| crystal | symmetry | case | observed | theory | remark | result |
|---|---|---|---|---|---|---|
| silicon (Si) | - | Zr(i) center, N↑ − N↓ equivalent to 2 μB at q = +2 and 3 μB at q = +1 | Si (Fd-3m): defect level above the valence band = 0.32 eV (single crystal, for Zr, double donor, interstitial, DLTS), defect level above the valence band = 0.32 eV (single crystal, for Zr, double donor, interstitial Zr, DLTS) | DD-r2SCAN | the spin is unsure | E(+2/+1) - E_VBM 0.22 eV; E_CBM - E(+2/+1) 0.93 eV |
| gaseous C2F5Cl | - | name: chloropentafluoroethane | - | binary-encounter-Bethe (BEB) theory on Hartree-Fock orbitals with an ωB97M-V threshold | not checked against measurements | electron energy at the ionization cross section maximum 111 eV |
| amorphous SiO2 film surface with an areal OH density of 4.1/nm² | - | reaction O-[C8H11O2Si]* + Ru(EtCp)2 → O-Ru(EtCp)* + [C8H11O2Si]EtCp (Ru(EtCp)2 = bis(ethylcyclopentadienyl)ruthenium) at a full inhibitor layer of trimethoxy(phenyl)silane (bound by SiPh(OMe)3 + H* → SiC8H11O2* + CH4O; 2.1 per nm²), less one molecule per cell,, supercell area 1.45 nm², p_gas = 10 Pa | - | transition-state theory on ωB97M-V//r2SCAN+rVV10 | not checked against measurements; a higher saddle may lie on the way; from a constrained structure, not a true saddle; one patch of a glass that a learned potential made; the reference layer relaxed to a lower form; the slab has a lower form; with estimated vibrations | common logarithm of the forward reaction rate coefficient (per second, from the adsorbed state) at 250 °C -34.8 |
| cyclo[CH(SiI3)CHCHCHCH] adsorbate on the Si-terminated (111) surface of NiSi2 | - | - | - | rev-vdW-DF2 | - | ΔZPE_ads 0.02 eV; Bader net charge Q_ads -1.00 e; work function change upon adsorption at one adsorbate per 1.15 nm² -0.13 eV; maximum harmonic vibrational wavenumber of the adsorbate 3105 cm-1 |
| isolated neutral N–La atom pair | - | lowest electronic state found, unrestricted calculation | - | scalar-relativistic MP2 | unlike r2SCAN's | number of spin-up minus spin-down electrons with the atoms 0.8 Å apart 0.00 |
| amorphous InGaZnO4 cooled from the melt at 270 K/ps | - | O atom (of a hydroxyl; neighbours Zn at 2.00 Å (which has 5 O), Ga at 2.05 Å (6 O), In at 2.25 Å (6 O); H at 0.975 Å; 0.97 Å from the defect) at interstitial H (charge -1; as a hydroxyl; nearest metals Zn at 2.5 Å, Ga at 2.8 Å, In at 2.9 Å, Zn at 3.0 Å and Ga at 3.1 Å) | - | LAK on r2SCAN geometries | such values missed their lab check; a learned potential made the glass; metals trap two of the electrons, and in HSE06 such forms are almost never as stable as charge +1; includes a lasting rearrangement of the glass | C_Q(¹⁷O) -6.80 MHz; asymmetry ηQ of the quadrupole coupling tensor 0.13 |
| ZrO2 (polar orthorhombic, Pca2_1) co-doped with Al on 6.25% and Ga on 6.25% of cation sites, with charge-compensating vacancies on 3.12% of the O sublattice | - | unstressed, one Zr28Al2Ga2O62 special quasi-random structure, single-domain, long axis labelled 1, positive 3 along the polarization relative to the fluorite parent phase | - | DFT-LDA | not checked against measurements; the polar phase is strongly distorted | elastic stiffness C44 60 GPa; elastic stiffness C55 46 GPa; elastic stiffness C66 60 GPa |
| gas-phase reaction CH3CH2OH + Si(OH)3(Si(OH)3) → SiH(OH)3 + Si(OH)3(OCH2CH3) | - | second reactant: a molecular model of an oxygen vacancy, which is an Si-Si bond; surface modeled: silica | - | PBE0-D3(BJ)//ωB97X-D3(BJ) | not checked against measurements | ΔH of reaction at 298 K -125.2 kJ/mol |
| monoclinic hafnium oxide | #14 | Br(O) center, most stable configuration of each charge state | - | r2SCAN meta-GGA | not checked against measurements | lowest principal elastic dipole moment at charge +3 and EF = Ev (positive sign: defect expands the lattice) 12.0 eV; median eigenvalue of Pij for q = +3 and EF = Ev (positive = lattice expansion) 13.8 eV; highest principal component of the elastic dipole tensor, P_max (charge state +3, Fermi level at the valence band maximum, positive for expansion of the host) 23.7 eV |
| non-crystalline In–Ga–Zn oxide with [In]:[Ga]:[Zn] = 3:1:2 | - | O atom (bonded to 1 In, 1 Ga and 1 Zn at 1.86 to 2.20 Å), pristine, quenched model 4 | - | LAK on r2SCAN geometries | such values missed their lab check; a learned potential made the glass | C_Q(¹⁷O) 5.01 MHz |
| zincblende Si0.5Ge0.5 | - | V(Ge)–V(Si), an ordered alloy, charge -2, spin 1, about Cs symmetry, nucleus: Ge with 3 Si at 2.41 to 2.42 Å, with the most spin, mean of 2 alike | - | r2SCAN on HSE06 geometries | the isotropic part lacks core polarization | isotropic hyperfine coupling A_iso of the ⁷³Ge nucleus -92.1 MHz; b(⁷³Ge) (hyperfine tensor with A∥ = a + 2b) -6.49 MHz |
| Si-terminated bare CoSi2(111) surface (outermost trilayer Si-Co-Si) | - | O atom (bonded to C, and to Si of the surface) of intact adsorbed CF3COOH, at a coverage of 0.91/nm² | - | r2SCAN on r2SCAN+rVV10 geometries | at best metastable, as a reacted form is lower | ground-state QTAIM charge of O -1.37 e; Bader charge on core-ionised O, counting the hole's positive charge -0.82 e; adsorbate's uptake of Bader electrons in response to core ionisation (overstates the charge transfer) 0.43 |
| gas-phase reaction Al(CH3CH(CH2)CH3)2(acac) → AlH(CH3CH(CH2)CH3)(acac) + CH3C(CH2)CH3 | - | acac: acetylacetonate | - | CCSD(T)//PBE0-D3(BJ) | the same calculation in ωB97M-V missed its lab check | molar reaction enthalpy at 298 K 104.2 kJ/mol |
| gas-phase dissociative electron attachment e⁻ + P(vinyl) → P + C2H3⁻ | - | - | - | CCSD(T)//ωB97X-D3(BJ) | not checked against measurements | thermodynamic threshold (T = 0 K) 2.87 eV |
| Al adatom on a free-standing 1H-MoSe2 monolayer containing a single top-layer Se vacancy | - | - | - | RPBE on r2SCAN+rVV10 geometries | not checked against measurements; assumes that the spin changes freely | through-layer migration barrier for an atom landing on the upper face, relative to its landing site 2.89 eV; through-layer migration barrier for an atom landing on the lower face, relative to its landing site 2.09 eV |
| GaN:In (16.7 cat%), layered hexagonal structure with the layers fixed flat | - | fully relaxed, single Ga40In8N48 SQS | - | r2SCAN+rVV10 | - | mean Bader net atomic charge on gallium 1.69 e; mean Bader net atomic charge on indium 1.65 e; mean Bader net atomic charge on nitrogen -1.69 e |
| aqueous [TaF(OH)4(H2O)] | - | octahedral, singlet | - | B3LYP-D4/C-PCM with no outer waters | - | Ta–F bond length 1.973 Å; shortest distance from Ta to a coordinated hydroxide oxygen 1.927 Å; d_max(Ta–OH) 1.957 Å; Ta–OH₂ distance 2.288 Å |
| 4H-SiC (P63mc) with B on 6.25% of the Si sites (3.0×10²¹ cm⁻³) | - | periodic array of neutral dopants, site beside 4 C (hexagonal), at the undoped r2SCAN lattice, site symmetry 3m, no spin-orbit coupling | - | TASK on r2SCAN geometries | the same calculation in HSE06 missed its lab check; another form is close in energy, and other methods may prefer it | optical effective mass of holes m*_opt 1.09 m0; intraband plasma frequency 1.95 eV |
| isolated neutral Mn–Sb atom pair | - | lowest-energy electronic solution found | - | scalar-relativistic r2SCAN | - | HOMO eigenvalue at an interatomic distance of 2.2 Å -4.27 eV; HOMO eigenvalue at an interatomic distance of 2.4 Å -4.18 eV |
| V_O filled by two H in amorphous Ga-Zn-O, Ga:Zn = 5:1 | - | n = 8 electron-trap sites, EF = E_CBM | - | r2SCAN meta-GGA | a learned potential made the glass; not checked against measurements | proportion of sites with equilibrium charge state +2 75 %; proportion of sites with equilibrium charge state 0 25 % |
| non-crystalline In–Ga–Zn oxide with [In]:[Ga]:[Zn] = 3:2:1 | - | Ga atom (bonded to 4 O; 2.76 Å from the defect) at an O vacancy (charge +2; the missing O was bonded to 3 In and 1 Ga; nearest metals In at 2.1 Å, In at 2.5 Å, In at 2.5 Å, Ga at 2.8 Å and Ga at 3.7 Å) | - | r2SCAN meta-GGA | such values missed their lab check; a learned potential made the glass | ⁷¹Ga quadrupole coupling C_Q (eQV_zz/h) -26.1 MHz; asymmetry ηQ of the quadrupole coupling tensor 0.84 |
| gas-phase dissociative ionization e⁻ + CH2=CMeCOOMe → CH3C(CH2)C(O)OCH2⁺ + H + 2 e⁻ | - | parent molecule: methyl methacrylate | - | PBE0-D3(BJ)//ωB97X-D3(BJ) | - | thermodynamic threshold (T = 0 K) 11.22 eV |
| (001)-oriented polar orthorhombic Hf0.5Zr0.5O2 (space group Pca2_1) between short-circuited (110)-oriented tungsten electrodes | - | bcc W strained to fit an ordered-alloy film of 8 cation layers, sharp interfaces, single domain, P defined relative to cubic fluorite, top-electrode interface with 100% Y substitution in the outermost cation layer and 1/2 O removed per substituent, poled toward the top electrode | - | r2SCAN+rVV10 | not checked against measurements | internal electric field along the film normal (positive along the polarization) -2.3 MV/cm |
| F-loss channel forming CF2CH2OH⁻ in DEA to gaseous CF3CH2OH | - | parent molecule: 2,2,2-trifluoroethanol | - | PBE0-D3(BJ)//ωB97X-D3(BJ) | not checked against measurements | thermodynamic threshold (T = 0 K) 4.28 eV |